Crystal; Symmetry; Case; Functional; Remark; Result
diamond(100)-(2×1), with one H on each dimer atom; -; band of the C-H stretch of CH bonded to three C (16 modes per cell), simulation cell of 1.0 nm²; r2SCAN+rVV10; -; "lowest harmonic normal-mode frequency within the band 3009 cm-1; max. harmonic freq. in the band 3040 cm-1; harmonic wavenumber for polarization perpendicular to the surface 3040 cm-1; harmonic vibrational frequency (E ∥ surface) 3013 cm-1"
tetragonal ordered Mg₀.₅Zn₀.₅Se; P4̄m2, tetragonal; Ca at the Zn position (CaZn), atomically ordered alloy; DD-RSH-CAM; -; "nearest-neighbour Ca–Se distance, charge state +2 2.74 Å; off-center distance of the Ca dopant, charge state +2 1.57 Å; nearest-neighbour Ca–Se distance, charge state 0 2.73 Å; off-center distance of the Ca dopant, charge state 0 0.01 Å"
β-Si3N4; P63/m; Hf on Si's site next to Mg on Si's site, charge -1, spin 1/2, about Cs symmetry, nucleus: N with 3 Si at 1.72 to 1.74 Å, 2.73 Å from the atom with the most spin, mean of 2 alike; r2SCAN on HSE06 geometries; in a test radical the isotropic part was over 25% off the all-electron value; "¹⁴N Fermi contact hyperfine constant 1.99 MHz; dipolar hyperfine coupling T of ¹⁴N (A∥ = A_iso + 2T) 1.37 MHz"
Ti; P63/mmc; S migration by the interstitial mechanism, in the slowest direction, along [001]; PBEsol + harmonic transition-state theory on rescaled r2SCAN geometries and vibrations; not checked against measurements; "log₁₀[D(100 °C)/(m² s⁻¹)] -24.5; log₁₀[D(400 °C)/(m² s⁻¹)] -16.1; log₁₀[D(800 °C)/(m² s⁻¹)] -12.2; apparent activation energy of the diffusion coefficient at 400 °C 1.39 eV; common logarithm of the diffusion frequency factor D₀ in m²/s at 400 °C -5.7"
cubic InP; F4̄3m, cubic; (100)-oriented surface, In site 1.82 Å under the highest surface atom, stepped slab, 20.7 Å thick, 5.91 × 5.91 Å² cell; r²SCAN; "the clean faces are a reconstruction, which may need heat to form; may depend on the slab's thickness"; "Bader charge 0.88 e; nearest In–P separation 2.566 Å"
Ir(C2H4)2Cp adsorbed on Si-terminated IrSi(011) (axes b < a < c); -; -; r2SCAN+rVV10//rev-vdW-DF2; the same calculation in rev-vdW-DF2 missed its lab check on binding energies; "free energy of adsorption with harmonic vibrational contributions at 200 °C and 10 Pa -0.66 eV; free energy of adsorption with harmonic vibrational contributions at 300 °C and 10 Pa -0.34 eV; free energy of adsorption with harmonic vibrational contributions at 400 °C and 10 Pa -0.02 eV"
bare Ge(100) slab with p(2×2) dimer buckling; -; intact adsorbed pyrrole, areal coverage of 0.78 per square nanometer; r2SCAN on r2SCAN+rVV10 geometries; -; adsorbate-induced VL shift vs. the surface before adsorption -0.60 eV
zinc-blende GaAs; F-43m; O on As's site next to interstitial H, net spin 1 μB at charge +1 and 0 μB at charge 0, in a metastable form at charge 0; r²SCAN; "one charge is never the lowest (negative U); it has rearranged away from the named sites"; "offset ΔQ of the potential energy curve minima for charge states +1 and 0 9.66 amu^½ Å; max. atomic displacement, +1/0 0.75 Å"
4H-SiC; P6₃mc, hexagonal; Sc-F pair (Sc_Si–Fᵢ), 4H polytype, charge -1, spin 1/2, on the quasi-cubic site of Si, about C1 symmetry, nucleus: Si with 4 C at 1.81 to 1.88 Å, 1.81 Å from the atom with the most spin; HSE06; "this charge is never the stable one; the isotropic part lacks core polarization"; "isotropic HFCC of ²⁹Si 30.4 MHz; A_dip(²⁹Si) (A∥ = A_iso + 2A_dip) -1.88 MHz"
hexagonal Ru; P6₃/mmc, hexagonal; randomly distributed substitutional Ag on Ru sites, defect-to-lattice-site ratio 3.1:100; GGA-PBEsol; -; density of states at the Fermi level 0.85 states/(eV atom)
hydroxylated hexagonal La₂O₃(0001) (10.0 OH/nm²); -; "surface O atom (bonded to 5 La; 3.3 Å below the adsorbate-free surface's top heavy atom) beside the adsorbed product of the step O-H* + AlMe3 → O-AlMe2* + CH4, areal coverage of 0.83 per square nanometer"; r2SCAN on r2SCAN+rVV10 geometries; "one of several forms of this termination; the surface is metastable, as it has a lower form; the product may have lower forms; a little less sure, as it converged slowly"; Bader charge on O in the core-hole state, including the charge of the hole -0.85 e
decomposition of surface-bound Ir(CH₂CHCH₂)₃ to surface-bound Ir(CH₂CHCH₂)₂(CH₂CHCH) and H on Ir(211) already carrying 5.5 H adatoms per nm²; -; A = 1.82 nm²; harmonic transition-state theory on RPBE//rev-vdW-DF2; "the barrier may be too high, as the path starts above the reactants' lowest state; may be too fast, as any rise to the separated fragments isn't counted"; "log₁₀ of the forward rate constant kf (s⁻¹) at 200 °C 8.5; log₁₀ of the forward rate constant kf (s⁻¹) at 300 °C 9.4; log₁₀ of the forward rate constant kf (s⁻¹) at 400 °C 10.0"
nitrogen dangling bond with three Ga neighbours plus an added F atom, near the interface of an Al₂SiO₅ on GaN(0001) stack; -; 1.2 Å into the GaN from its (0001̄) nitrogen-face interface with Al₂SiO₅ (interface 2); HISS; "one site in one model; the site was built around H, so may be tight; a lower structure may be missing; the passivant doesn't stay bonded at the defect; the defect moves or rebonds away from this site; its depth differs with its charge; not checked against measurements"; "binding energy of F relative to a free F atom (positive if bound), charge state -1 before and after binding 3.56 eV; fluorine binding energy referenced to the isolated atom (Fermi energy at the center of the GaN bandgap, positive if favorable) 3.49 eV; BE w.r.t. free F atom (positive = bound, EF at GaN CB edge) 4.99 eV"
a single Pt adatom at an A step (with a square microfacet) of Rh(111); -; -; r2SCAN+rVV10; the slab's magnetism may be an artefact; ΔE(terrace → step foot) -1.188 eV
monoclinic ZrO2; P21/c; Ge on Zr's site next to a vacancy of O, charge +1, spin 1/2, on the O site with 3 Zr at a mean 2.09 Å, about C1 symmetry, nucleus: O with 1 Ge at 1.82 Å and 2 Zr at 2.07 to 2.18 Å, 1.82 Å from the atom with the most spin; HSE06; this charge is never the stable one; "¹⁷O HFC principal value Aii (lowest in magnitude) -31.0 MHz; ¹⁷O principal hyperfine coupling constant (middle by magnitude) -31.3 MHz; largest-magnitude principal value of the ¹⁷O hyperfine tensor -67.3 MHz; core-polarisation term of the isotropic ¹⁷O HFCC 9.18 MHz"
chlorinated rutile TiO2(110), with 2.6 terminal Cl and 2.6 bridging Cl per nm²; -; etch step *TiCl2 + *O + HF(g) + H2O(g) → *TiCl2-F + *O-H + H2O(g), where F is shared with Ti (HF splitting its H-F bond over TiCl2 and O, with H2O as the proton's relay), at a site where one Ti atom starts bonded to O at 1.83, O at 1.84, O at 1.96, O at 2.01, Cl at 2.47, Cl at 2.50 Å, 1.15 nm² cell; rev-vdW-DF2//r2SCAN+rVV10; "not checked against measurements; includes the strain of a crowded layer; sensitive to the slab's thickness"; E_ads of both molecules together before reaction (negative if bound) -1.93 eV
Si diffusion along the coincidence interface of Cu(111) with N-terminated WC-type TaN(0001); -; matched at 4:3 surface cells, rotated by 30°, TaN strained by -0.6% and -0.6%; RPBE; "the same calculation in r2SCAN missed its lab check; an idealized interface"; "migration energy of the substitutional silicon–copper vacancy complex along [1̄01] 0.81 eV; migration energy of the substitutional silicon–copper vacancy complex along [12̄1] 0.81 eV"
bare m-HfO₂(1̄11) surface; -; "surface Hf atom (bonded to 6 O, and to O of the adsorbate; 1.4 Å below the adsorbate-free surface's top heavy atom; one of 2 alike) beside the adsorbed product of the step CCTBA → CO* + C11H10Co2O5* (CCTBA dissociates at its Co-C bond), areal coverage of 0.76 per square nanometer"; HSE06 ΔSCF on r2SCAN+rVV10 geometries; "its lab check passed, but had no case like this; the product may have lower forms; less sure for a transition metal in a compound"; Hf 4f7/2 chemical shift referenced to the substrate's own Hf 4f7/2 line 0.16 eV
S at the O site near the interface of a-Al₂O₃ on ML MoS₂; -; layer: amorphous Al₂O₃, distance from interface 1: 6.6 Å, bonded atoms: 3 Al; r2SCAN+rVV10; "one site in one model; includes a wider rearrangement of the stack; the same calculation in HSE06 missed its lab check"; U_eff (q = +1) -1.53 eV
amorphous Ga-Zn-O with Ga:Zn = 2:1; -; "Zn atom (bonded to 4 O; 3.38 Å from the defect) at an O vacancy holding one H (charge +1; as H on metal; the missing O was bonded to 3 Ga; nearest metals Ga at 1.7 Å, Ga at 2.1 Å, Ga at 3.0 Å, Ga at 3.0 Å and Zn at 3.1 Å)"; LAK on r2SCAN geometries; "such values missed their lab check; a learned potential made the glass"; C_Q (e²qQ/h) of ⁶⁷Zn 23.4 MHz
a-In–Ga–Zn–O with cation ratio In:Ga:Zn = 3:1:1; -; "In atom (bonded to 5 O; 3.61 Å from the defect) at an O vacancy with one H 2.9 Å away (charge -1; as H on metal; the missing O was bonded to 2 In, 1 Ga and 1 Zn; the metals nearest to the vacant site are In at 1.4 Å, Ga at 1.7 Å, In at 2.5 Å, Zn at 2.5 Å and In at 3.6 Å)"; r²SCAN; "such values missed their lab check, which had only other elements; a learned potential made the glass; metals trap two of the electrons, and in HSE06 such forms are almost never as stable as charge +1"; "nuclear quadrupole interaction constant C_Q(¹¹⁵In) -255 MHz; quadrupole asymmetry parameter η 0.63"
hexagonal Ti₂AlN; P6₃/mmc, hexagonal; Nb diffusion by exchange with a vacancy, substitutional on the Al site, paired with V_Al; r²SCAN; "not checked against measurements; activation energies built on it missed their lab check"; "activation energy for migration within the (001) plane 0.97 eV; E_saddle,max (solute hops) − E_min (solute–vacancy pair) 0.88 eV"
LaF₃ (bulk); P-3c1; etch reaction LaF3(s) + 3 Hacnac(g) → La(acnac)3(g) + 3 HF(g) (acnac = 4-iminopent-2-en-2-olate); rev-vdW-DF2//r2SCAN+rVV10; only r2SCAN+rVV10 has a lab check's verdict; total reaction energy per atom removed 4.60 eV
rutile SnO₂; P4₂/mnm, tetragonal; In-In pair (InSn–InSn), charge -1, spin 1/2, about Cs symmetry, nucleus: Sn with 6 O at 2.03 to 2.09 Å, 3.71 Å from the atom with the most spin; DD-PBE0 on HSE06 geometries; -; net spin within the atom's Voronoi cell 0.000 electrons